DFT results

HSE06 ΔSCF on r2SCAN+rVV10 geometries gives a surface Hf atom (bonded to 6 O, and to F of the adsorbate; 3.3 Å below the adsorbate-free surface's top heavy atom) beside intact adsorbed SF4 on a-HfO2 (6.7 OH/nm²) (areal coverage of 0.84 per square nanometer) (remark: its lab check passed, but had no case like this; one small patch, and a learned potential made the glass; less sure for a transition metal in a compound) a binding energy offset of the hafnium 4f7/2 photoemission peak from the substrate's own peak of 0.37 eV.